Calculated properties

Q: What does HSE06 on r²SCAN+rVV10 geometries give for Sr-doped polar orthorhombic ZrO₂ (Pca2₁) with Sr on 6.25% of cation sites and charge-compensating vacancies on 3.12% of O sites (in-plane lattice fixed to the polar phase's (001) plane at 0% biaxial strain, most stable orientation of this phase, one Zr₃₀Sr₂O₆₂ special quasirandom structure) (remark: not checked against measurements)?
A: The energy relative to the polar o-phase (Pca2_1) film is 0.0 meV per formula unit.

Q: What does LDA give for Hf₀.₅Zr₀.₅O₂:La (12.5 cat%) in the monoclinic P21/c phase with compensating V_O on 3.12% of sites (in-plane lattice fixed to the polar phase's (001) plane at +2% biaxial strain, most stable orientation of this phase, one Hf₁₄Zr₁₄La₄O₆₂ special quasirandom structure) (remark: not checked against measurements; the polar phase is strongly distorted)?
A: The energy relative to the polar o-phase (Pca2_1) film is -27.3 meV per formula unit.

Q: What does r²SCAN+rVV10 give for tetragonal (P42/nmc) HfO2 with Lu on 6.25% of the cation sites and compensating vacancies on 1.56% of the O sites (clamped to the polar phase's (001) plane at -2% biaxial strain, in its own lowest orientation, one quasi-random Hf30Lu2O63 cell) (remark: this method missed its lab check)?
A: The energy relative to the polar o-phase (Pca2_1) film is 39.0 meV per formula unit.

Task: estimate the LDA result for antipolar orthorhombic (Pbca) HfO2 with La on 6.25% of the cation sites and Ta on 6.25% of the cation sites (clamped to the polar phase's (001) plane at -2% biaxial strain, in its own lowest orientation, one quasi-random Hf28La2Ta2O64 cell) (remark: not checked against measurements).
Answer: energy relative to the polar o-phase (Pca2_1) film -47.8 meV per formula unit

Q: What does HSE06 on r²SCAN+rVV10 geometries give for monoclinic (P21/c) ZrO2 with Ga on 6.25% of the cation sites and compensating vacancies on 1.56% of the O sites (clamped to the polar phase's (001) plane at -1% biaxial strain, in its own lowest orientation, one quasi-random Zr30Ga2O63 cell) (remark: not checked against measurements)?
A: The energy relative to the polar o-phase (Pca2_1) film is -43.8 meV per formula unit.

Q: What does r²SCAN give for ZrO₂:Sc (12.5 cat%) in the monoclinic P21/c phase with compensating V_O on 3.12% of sites (in-plane lattice fixed to the polar phase's (001) plane at 0% biaxial strain, most stable orientation of this phase, one Zr₂₈Sc₄O₆₂ special quasirandom structure) (remark: not checked against measurements)?
A: The energy relative to the polar o-phase (Pca2_1) film is -35.6 meV per formula unit.

Task: estimate the HSE06 on r²SCAN+rVV10 geometries result for polar orthorhombic (Pca21) ZrO2 with N on 3.12% of the anion sites and compensating vacancies on 1.56% of the O sites (clamped to the polar phase's (111) plane at 0% biaxial strain, in its own lowest orientation, Zr32O61N2 cell) (remark: not checked against measurements).
Answer: energy relative to the polar o-phase (Pca2_1) film 0.0 meV per formula unit

Q: What does HSE06 on r²SCAN+rVV10 geometries give for barium-doped Hf₀.₅Zr₀.₅O₂, antipolar orthorhombic phase (Pbca), 6.25% of cation sites doped, 3.12% of oxygen sites vacant as compensation (in-plane lattice fixed to the polar phase's (001) plane at -2% biaxial strain, most stable orientation of this phase, one Hf₁₅Zr₁₅Ba₂O₆₂ special quasirandom structure) (remark: not checked against measurements)?
A: The energy relative to the polar o-phase (Pca2_1) film is -53.7 meV per formula unit.

Task: estimate the r²SCAN result for non-polar orthorhombic (Pbcn) HfO2 with Sc on 6.25% of the cation sites and compensating vacancies on 1.56% of the O sites (clamped to the polar phase's (001) plane at -1% biaxial strain, in its own lowest orientation, one quasi-random Hf30Sc2O63 cell) (remark: not checked against measurements).
Answer: energy relative to the polar o-phase (Pca2_1) film 33.8 meV per formula unit

Q: What does r²SCAN give for the non-polar Pbcn phase of HfO₂ with 12.5% of the cations replaced by Al and 3.12% of the O sites vacant for charge compensation (in-plane lattice fixed to the polar phase's (001) plane at 0% biaxial strain, most stable orientation of this phase, one Hf₂₈Al₄O₆₂ special quasirandom structure) (remark: not checked against measurements; a more distorted form of the stress-free polar phase is lower)?
A: The energy relative to the polar o-phase (Pca2_1) film is 7.2 meV per formula unit.

Q: What does HSE06 on r²SCAN+rVV10 geometries give for Ce:Hf₀.₅Zr₀.₅O₂ in the antipolar Pbca phase, 6.25 cation% Ce (in-plane lattice fixed to the polar phase's (001) plane at +3% biaxial strain, most stable orientation of this phase, one Hf₁₅Zr₁₅Ce₂O₆₄ special quasirandom structure) (remark: not checked against measurements)?
A: The energy relative to the polar o-phase (Pca2_1) film is -4.8 meV per formula unit.

Q: What does GGA-PBEsol give for P42/nmc-phase HfO₂ whose cation sites are 6.25% Mg and whose O sites are 3.12% vacant, the vacancies compensating the dopant (in-plane lattice fixed to the polar phase's (111) plane at +2% biaxial strain, most stable orientation of this phase, one Hf₃₀Mg₂O₆₂ special quasirandom structure) (remark: the same calculation in r2SCAN+rVV10 missed its lab check; the tetragonal cell is distorted, and is tetragonal only on average)?
A: The energy relative to the polar o-phase (Pca2_1) film is -1.9 meV per formula unit.

Q: What does r²SCAN give for P42/nmc-phase ZrO₂ whose cation sites are 6.25% In and whose O sites are 1.56% vacant, the vacancies compensating the dopant (in-plane lattice fixed to the polar phase's (001) plane at 0% biaxial strain, most stable orientation of this phase, one Zr₃₀In₂O₆₃ special quasirandom structure) (remark: the same calculation in r2SCAN+rVV10 missed its lab check)?
A: The energy relative to the polar o-phase (Pca2_1) film is 22.1 meV per formula unit.

Q: What does r²SCAN give for antipolar orthorhombic (Pbca) HfO2 with Nd on 6.25% of the cation sites and compensating vacancies on 1.56% of the O sites (clamped to the polar phase's (111) plane at -2% biaxial strain, in its own lowest orientation, one quasi-random Hf30Nd2O63 cell) (remark: not checked against measurements)?
A: The energy relative to the polar o-phase (Pca2_1) film is -5.9 meV per formula unit.

Task: estimate the GGA-PBEsol result for calcium-doped Hf₀.₅Zr₀.₅O₂, antipolar orthorhombic phase (Pbca), 6.25% of cation sites doped, 3.12% of oxygen sites vacant as compensation (in-plane lattice fixed to the polar phase's (111) plane at 0% biaxial strain, most stable orientation of this phase, one Hf₁₅Zr₁₅Ca₂O₆₂ special quasirandom structure) (remark: not checked against measurements).
Answer: energy relative to the polar o-phase (Pca2_1) film -14.4 meV per formula unit

Q: What does r²SCAN give for P42/nmc-phase HfO₂ whose cation sites are 6.25% Er and whose O sites are 1.56% vacant, the vacancies compensating the dopant (in-plane lattice fixed to the polar phase's (001) plane at 0% biaxial strain, most stable orientation of this phase, one Hf₃₀Er₂O₆₃ special quasirandom structure) (remark: the same calculation in r2SCAN+rVV10 missed its lab check; the tetragonal cell is distorted, and is tetragonal only on average)?
A: The energy relative to the polar o-phase (Pca2_1) film is 46.7 meV per formula unit.